{"formula": "Pt(MeCp)Me3 adsorbed on hydroxylated α-Al2O3(0001), with 15.3 bridging OH per nm²", "case": "coverage 0.73 × 10¹⁴ cm⁻², molecular state", "xc": "r2SCAN+rVV10", "nearest nonbonded approach of adsorbate H to surface O [Å]": 2.16, "largest Δr(C–C) upon adsorption [Å]": 0.011, "largest Pt-C bond length change upon adsorption [Å]": -0.011}